Simulation summary

r2SCAN meta-GGA run on Al2 Au4 Ba3 Zn2 [P-3m1, trigonal] finished: Au–Al nearest-neighbor distance = 2.51 angstrom, Au–Zn nearest-neighbor distance = 2.62 angstrom, Ba–Au nearest-neighbor distance = 3.41 angstrom
r²SCAN+rVV10 shifted to the HSE06 gap run on NbC2H6SeCl5 [Cmc21] finished: zero-frequency electronic refractive index = 1.99, high-frequency dielectric constant ε∞ = 3.97, real refractive index (589 nm) = 2.13, Δn(λ → ∞) = 0.068, Δn(589 nm) = 0.091, photon energy hν at the 1 per micron onset of direct absorption = 2.66 eV
r2SCAN meta-GGA run on Mg6 Sr2 Zn1 [C2/m, monoclinic] finished: Zn quadrupolar coupling constant CQ (absolute value) = 7.32 MHz, highest nuclear quadrupole resonance frequency of zinc = 2.19 MHz
r²SCAN+rVV10 run on NaPaBrCl4 [C2/m] finished: Pa–Cl nearest-neighbor distance = 2.59 angstrom, Na–Cl nearest-neighbor distance = 2.70 angstrom, Pa–Br nearest-neighbor distance = 2.90 angstrom
r²SCAN+U run on trinickel bis(orthophosphate) (Ni3(PO4)2) [P21/c, monoclinic] finished: P–O nearest-neighbor distance = 1.51 angstrom, Ni–O nearest-neighbor distance = 1.93 angstrom
r²SCAN shifted to the HSE06 gap run on Cu2 O19 Rb2 Si8 [P21/m, monoclinic] finished: photon energy hν at the 1 per micron onset of direct absorption = 4.71 eV, calculated optical absorption onset relative to Eg = 0.01 eV, photon energy hν at the 10 per micron onset of direct absorption = 4.71 eV, α_direct at λ = 589 nm = 0.00 per μm, ideal solar cell efficiency η (thickness L = 0.5 μm, direct absorption) = 0.0 %
r2SCAN meta-GGA run on Ga1 Gd3 O6 [Cmc21, orthorhombic] finished: elastic stiffness C44 = 56.8 GPa, elastic stiffness C55 = 49.6 GPa, elastic stiffness C66 = 47.5 GPa
r2SCAN meta-GGA run on ullmannite-type PdSbS finished: small-sphere absorption in water over the 400–700 nm range = 14 μm²/μm³, small-sphere absorption in water over the 700–1350 nm range = 6.3 μm²/μm³